Computed values

At the TM level, NiAg (No. 51) (NM calculation) (remark: doubtful: it includes the strain energy of another functional's geometry) shows an energy relative to the ferromagnetic start of 11.40 meV per Ni atom.

According to r2SCAN, HfZnMn (No. 107) (remark: doubtful: it relaxed to a cell whose proportions differ from the given one's by over 8%) has a longitudinal speed of sound in a polycrystal of 4.446 km/s, a transverse speed of sound in a polycrystal of 2.588 km/s and an elastic Debye temperature of 334.2 K.

At the SOGGA11 level, Co2NiIr2Al5 (No. 1) (ordered Cm structure) shows a density of states within about 0.4 eV of the Fermi level of 0.479 states/eV per atom, a spin polarisation near the Fermi level of 3.68 % and a largest spin moment on one atom of 0.358 μB.

According to r²SCAN+D3(BJ), Mg3Cu3P4 (No. 215) has a calculated band gap of 0.00 eV.